When AlN [F-43m] (-1.5% uniaxial strain along [111]) is calculated with PBEsol, the energy relative to the unstrained cell is 3.115 meV/atom and the uniaxial stress, positive in tension is -6.258 GPa. We ran HSE06 on Ir2Y2Mg [Immm] (at 1.5 gigapascals) and found that its theoretical band gap is 0.00 eV.